At the PW91 level, Ag2Cu7Sn2Bi (P3m1) shows a near-Fermi-level density of states (DOS, window half-width ≈ 0.4 eV) of 0.248 states/eV per atom.
According to GGA-PBEsol, MnFe2 (C2/m) ((001) plane strained biaxially by +1.5%) has an atomic volume of 11 Å³/atom.
According to GGA-PBE, Sr2HfSnO6 (I4/m) (uniaxial strain ε = -1% along [110]) has an atomic volume of 14 Å³/atom.
At the rev-vdW-DF2 level, B2 RuTi shows a near-Fermi-level density of states (DOS, window half-width ≈ 0.2 eV) of 0.262 states/eV per atom and a mean carrier speed at the Fermi energy of 7.198 10⁵ m/s.
According to GGA-PBE, Mo (P6/mmm) has a lowest optical phonon frequency at Γ (imaginary shown as negative) of -203.9 cm^-1.
At the GGA-PBEsol level, a nanosheet of ordered ReS0.5Se1.5 (remark: doubtful) shows an electron work function of 4.4 eV.
According to GFN1-xTB (tight binding), ordered W0.5Mo0.5Se2 (P-6m2) ((0001) plane strained biaxially by +2.25%) has a strain energy of 10.53 meV/atom and an average of the two in-plane principal stresses (tension taken as positive) of 3.730 GPa.
According to rev-vdW-DF2, PdTe (R-3m) has a formation energy from the elements of -0.3 eV per atom. In experiments on PdTe (P63/mmc), the formation enthalpy is -39 kJ/mol (298 K).
At the rSCAN level, a nanosheet of WSe2 (tungsten diselenide) shows an ionization potential (IP) of 5.4 eV.
At the TPSS level, cubic strontium stannate (Pm-3m) (remark: doubtful) shows a hole conductivity effective mass (directional harmonic mean) of 1.000 m_0.
At the GGA-PBEsol level, TaSbSe5 (Cmcm) shows an atomic volume of 46 Å³/atom.
According to optB88-vdW, CdFeOS (R3m) (uniaxial strain ε = -1.5% along [0001]) has a net magnetic moment μ of 0.9 Bohr magnetons per atom.
At the GGA-PBE level, AuCuIn2 (P-3m1) shows a near-Fermi-level density of states (DOS, window half-width ≈ 0.2 eV) of 0.458 states/eV per atom and a mean carrier speed at the Fermi energy of 9.592 10⁵ m/s.
According to GGA-PBE, AgBiAsI (R3m) (remark: doubtful: it includes the strain energy of another functional's geometry) has a formation energy from the elements of -0.1 eV per atom.
According to PBE0@PBE, ordered In0.5Al0.5P0.5As0.5 (R3m) ((0001) plane strained biaxially by -1.5%) has a calculated electronic band gap of 2.1 eV.
At the GGA-PBE level, Co7GeSi (P3m1) shows an atomic volume of 11 Å³/atom.
At the GGA-PBE level, zincblende cadmium sulfide ((001) plane strained biaxially by -1.5%) shows a calculated direct band gap of 1.019 eV. In the lab, unstrained CdS (sphalerite, F-43m) shows a band gap of 2.42 eV (298 K).
According to PBE0, Al6PN5 (P31m) has a calculated electronic band gap of 5.1 eV.
According to MACE-MPA-0+D3(BJ) (machine-learned potential), La2TiBiO6 (R3) has an elastic tensor component C44 of 37.30 GPa, a Poisson's ratio (Hill) of 0.355, a longitudinal wave speed cL in a polycrystal of 4.394 km s⁻¹, a polycrystalline transverse sound velocity of 2.081 km s⁻¹ and a Debye temperature from elastic wave velocities of 276.6 K.
According to SevenNet-0 (machine-learned potential), Mg2CdCaSe4 (Cm) has a formation energy from the elements of -1.2 eV per atom.
According to DFT-LDA, Ti2NbN3 (P-3m1) (+2.4% biaxial strain in the (0001) plane, other dimensions held) has a near-Fermi-level density of states (DOS, window half-width ≈ 0.2 eV) of 0.506 states/eV per atom.
According to r2SCAN+rVV10, PbSi3C3Sn (P3m1) ((0001) plane strained biaxially by -1.6%) has an εzz (z normal to the (0001) plane) of 0.164 %.
According to AM05, CoPtAl2 (P4/mmm) has a net magnetic moment μ of 0.2 Bohr magnetons per atom.
According to r²SCAN, ordered Sn0.125Ge0.25Si0.625 (P3m1) (at 6 GPa) has a lattice constant a of 3.877 Å, a unit-cell parameter c of 12.85 Å, a density of 4.014 g/cm3, an average distance from each atom to its closest neighbor of 2.359 Å, a min. Si–1NN distance of 2.312 Å and a maximum distance from Si to its first-shell neighbors of 2.539 Å.
According to GGA-PBE, LiZrPt2 (Fm-3m) (at 2 GPa) has a near-Fermi-level density of states (DOS, window half-width ≈ 0.2 eV) of 0.471 states/eV per atom and a mean carrier speed at the Fermi energy of 7.529 10⁵ m/s.
According to GGA-PBEsol, Sn2PbSi (Pmm2) has a maximum distance from Pb to its first-shell neighbors of 2.863 Å.
At the GGA-PBE level, WRuIr2O8 (Cmmm) ((100) plane strained biaxially by -2%) shows an atomic volume of 11 Å³/atom.
At the GGA-PBEsol level, hcp Pb (P63/mmc) shows a near-Fermi-level density of states (DOS, window half-width ≈ 0.2 eV) of 0.524 states/eV per atom and a mean carrier speed at the Fermi energy of 12.02 10⁵ m/s.
According to GGA-PBEsol, Mo5B6 (Cmmm) (+3% biaxial strain in (010), no Poisson relaxation) has a calculated electronic band gap of 0.0 eV.
At the WC level, ordered Sc0.5In0.5N (Pmn2_1) (remark: doubtful: it includes the strain energy of another functional's geometry) shows a formation energy from the elements of -0.9 eV per atom.
According to MACE-MPA-0 (machine-learned potential), TiVO4 (P-42_1m) has a bulk elastic modulus of 193 GPa.
According to TASK, tetragonal zirconia has a calculated electronic band gap of 5.2 eV. As measured, it has a band gap of 5.8 eV (tetragonal).